tetragonal Sc₃ZrPd₂ [P4/mmm]
functional: v2-sregTM
density of states within about 0.2 eV of the Fermi energy: 0.952 states/eV per atom

cubic RhCoZnSn [F4̄3m]
functional: PBEsol
a-axis length: 6.065 Å